Q: What does r2SCAN with spin–orbit coupling give for Fe6NiGe [C2/m]?
A: The orbital magnetic moment of nickel with spins along [0.19 0 1] is 0.072 μ_B and the orbital magnetic moment of nickel with spins along [1 0 0.21] is 0.066 μ_B.

Q: What does r2SCAN with spin–orbit coupling give for intermetallic MgMnCu4In2 [P4/mmm]?
A: The orbital magnetic moment of manganese with spins along c is 0.010 μ_B and the Mn orbital moment for magnetization along the a axis is 0.009 μ_B.

Task: estimate the r2SCAN with spin–orbit coupling result for TaVMn2Fe2Ge2 [P-4m2].
Answer: orbital magnetic moment of manganese with spins along c 0.023 μ_B, Ta orbital magnetic moment (spin quantization axis along [110]) -0.044 μ_B and V orbital magnetic moment (spin quantization axis along [110]) -0.030 μ_B

Task: estimate the r2SCAN with spin–orbit coupling result for manganese titanium niobium oxide (MnTi2NbO8) [Cmmm].
Answer: orbital magnetic moment of manganese with spins along [0.03 1 0] -0.023 μ_B and orbital magnetic moment of manganese with spins along c -0.005 μ_B

Task: estimate the r2SCAN with spin–orbit coupling result for nickel rhodium germanide (Ni8Rh2Ge) [C2/m].
Answer: Rh orbital moment for magnetization along the b axis 0.047 μ_B and orbital magnetic moment of rhodium with spins along [1 0 −0.21] 0.054 μ_B

Q: What does r2SCAN with spin–orbit coupling give for silver chromium tin selenide (AgCrSnSe4) [Imma]?
A: The orbital magnetic moment of chromium with spins along c is -0.003 μ_B and the Cr orbital moment for magnetization along the a axis is -0.013 μ_B.

Task: estimate the r2SCAN with spin–orbit coupling result for WFe5 [P4/mmm].
Answer: orbital magnetic moment of tungsten with spins along c 0.040 μ_B and W orbital moment for magnetization along the a axis 0.041 μ_B

Task: estimate the r2SCAN with spin–orbit coupling result for MoMn2Pd9 [P4/mmm].
Answer: orbital magnetic moment of molybdenum with spins along c -0.001 μ_B, orbital magnetic moment of manganese with spins along c 0.015 μ_B, Mo orbital moment for magnetization along the a axis -0.002 μ_B and Mn orbital moment for magnetization along the a axis 0.016 μ_B

Task: estimate the r2SCAN with spin–orbit coupling result for cobalt nickel palladium nitride (Co2NiPdN) [P4/mmm].
Answer: orbital magnetic moment of cobalt with spins along c 0.038 μ_B and orbital magnetic moment of palladium with spins along c 0.023 μ_B

Q: What does r2SCAN with spin–orbit coupling give for Al2CoCuIr2V2 [P-4m2]?
A: The orbital magnetic moment of cobalt with spins along c is 0.027 μ_B and the Co orbital moment for magnetization along the a axis is 0.026 μ_B.

Q: What does r2SCAN with spin–orbit coupling give for SrFeCoGe2 [I-4m2]?
A: The orbital magnetic moment of iron with spins along c is 0.053 μ_B.

Task: estimate the r2SCAN with spin–orbit coupling result for intermetallic Sc4Co2Ga5 [P2/m].
Answer: orbital magnetic moment of cobalt with spins along [−0.53 0 1] 0.055 μ_B and orbital magnetic moment of cobalt with spins along [1 0 0.38] 0.052 μ_B

Task: estimate the r2SCAN with spin–orbit coupling result for AsCr2S6Tl2 [C2/m].
Answer: orbital magnetic moment of chromium with spins along [1 0 0.14] -0.021 μ_B

Task: estimate the r2SCAN with spin–orbit coupling result for MnAu4In [P4/mmm].
Answer: orbital magnetic moment of manganese with spins along c 0.012 μ_B and Mn orbital moment for magnetization along the a axis 0.001 μ_B

Task: estimate the r2SCAN with spin–orbit coupling result for intermetallic Rh2Pt3 [I4/mmm].
Answer: orbital magnetic moment of rhodium with spins along c 0.024 μ_B and Rh orbital moment for magnetization along the a axis 0.030 μ_B

Task: estimate the r2SCAN with spin–orbit coupling result for intermetallic VAuGa [P21/m].
Answer: orbital magnetic moment of vanadium with spins along [1 0 −0.41] -0.012 μ_B, orbital magnetic moment of gallium with spins along [1 0 −0.41] -0.002 μ_B, orbital magnetic moment of vanadium with spins along [1 0 0.37] -0.008 μ_B and orbital magnetic moment of gallium with spins along [1 0 0.37] 0.000 μ_B

Task: estimate the r2SCAN with spin–orbit coupling result for BaMn2O14P4 [P-1].
Answer: orbital magnetic moment of manganese with spins along [0.14 1 −0.01] -0.004 μ_B

Task: estimate the r2SCAN with spin–orbit coupling result for potassium manganese telluride (K6MnTe4) [P63mc].
Answer: orbital magnetic moment of manganese with spins along c 0.027 μ_B and Mn orbital moment for magnetization along the a axis 0.026 μ_B

Q: What does r2SCAN with spin–orbit coupling give for intermetallic Sc2TiCu [P4/mmm]?
A: The orbital magnetic moment of titanium with spins along c is -0.014 μ_B and the Ti orbital moment for magnetization along the a axis is -0.018 μ_B.

Task: estimate the r2SCAN with spin–orbit coupling result for barium zirconium vanadium sulfide (Ba2ZrVS6) [Fm-3m].
Answer: Zr orbital magnetic moment (spin quantization axis along [1 −1 −1]) -0.002 μ_B, V orbital magnetic moment (spin quantization axis along [1 −1 −1]) -0.018 μ_B, Zr orbital magnetic moment (spin quantization axis along [110]) -0.002 μ_B and V orbital magnetic moment (spin quantization axis along [110]) -0.029 μ_B

Q: What does r2SCAN with spin–orbit coupling give for intermetallic MnCuAu5 [P4/mmm]?
A: The Mn orbital moment for magnetization along the a axis is -0.001 μ_B and the orbital magnetic moment of manganese with spins along c is -0.002 μ_B.

Q: What does r2SCAN with spin–orbit coupling give for intermetallic TaFePd6 [P4/mmm]?
A: The orbital magnetic moment of iron with spins along c is 0.066 μ_B and the Fe orbital moment for magnetization along the a axis is 0.073 μ_B.

Task: estimate the r2SCAN with spin–orbit coupling result for potassium calcium chromium chloride (KCaCrCl6) [P-31c].
Answer: orbital magnetic moment of chromium with spins along c -0.017 μ_B and Cr orbital magnetic moment (spin quantization axis along [1 −1 0]) -0.017 μ_B

Task: estimate the r2SCAN with spin–orbit coupling result for Co4Ni7Ir [P-1].
Answer: orbital magnetic moment of iridium with spins along [1 −0.64 0.98] 0.103 μ_B and orbital magnetic moment of iridium with spins along [1 0.67 −0.43] 0.103 μ_B

Task: estimate the r2SCAN with spin–orbit coupling result for TlMn(BO3)2 [P-1].
Answer: orbital magnetic moment of manganese with spins along [1 0.79 0.14] -0.004 μ_B

Task: estimate the r2SCAN with spin–orbit coupling result for hafnium chromium phosphide (HfCrP) [Pnma].
Answer: orbital magnetic moment of chromium with spins along c -0.005 μ_B and Cr orbital moment for magnetization along the a axis -0.002 μ_B

Q: What does r2SCAN with spin–orbit coupling give for FeVO4 [I-4]?
A: The orbital magnetic moment of iron with spins along c is 0.013 μ_B and the Fe orbital moment for magnetization along the a axis is 0.014 μ_B.

Q: What does r2SCAN with spin–orbit coupling give for CaMn2Sb2 [P-3m1]?
A: The orbital magnetic moment of manganese with spins along c is 0.011 μ_B and the Mn orbital moment for magnetization along the a axis is 0.029 μ_B.

Task: estimate the r2SCAN with spin–orbit coupling result for MnCu3Au4 [Pmma].
Answer: Mn orbital moment for magnetization along the a axis -0.004 μ_B and orbital magnetic moment of manganese with spins along c 0.001 μ_B

Q: What does r2SCAN with spin–orbit coupling give for LiMnScCl6 [P-31c]?
A: The orbital magnetic moment of manganese with spins along c is 0.004 μ_B and the Mn orbital magnetic moment (spin quantization axis along [1 −1 0]) is 0.004 μ_B.

Q: What does r2SCAN with spin–orbit coupling give for intermetallic TaNi14Ga [P4/mmm]?
A: The Ta orbital moment for magnetization along the a axis is -0.004 μ_B.

Q: What does r2SCAN with spin–orbit coupling give for intermetallic CrNi15Al4 [P4/mmm]?
A: The orbital magnetic moment of chromium with spins along c is 0.002 μ_B and the Cr orbital moment for magnetization along the a axis is -0.003 μ_B.